DFT results

## wurtzite BeO in P6_3mc, oxygen divacancy (VO–VO), charge 0, atom: Be with 2 O at 1.65 Å, 1.6 Å from the defect
PBEsol ΔSCF on r2SCAN geometries results
remark: such values missed their lab check, which had only other elements
core-level Be 1s binding-energy shift (relative to the perfect crystal): -0.87 eV